{"formula": "Heusler YCu2In", "xc": "GGA-PBEsol", "bulk modulus B [GPa]": 97}
{"formula": "indium monosulfide", "sg": "Pnnm", "case": "+1% (100) biaxial strain, out-of-plane dimension fixed", "xc": "optB88-vdW", "calculated energy gap [eV]": 0.76, "expt.": "unstrained InS (orthorhombic, Pnnm): band gap 2.07 eV (4.2 K)"}
{"formula": "MoPt2Co", "sg": "P4/mmm", "xc": "EAM (force field)", "bulk modulus B [GPa]": 209}
{"formula": "TiSi2C3", "sg": "P3m1", "case": "[0001] axis strained uniaxially by -1%", "xc": "GW (G₀W₀@r2SCAN)", "calculated Eg^dir [eV]": 2.069}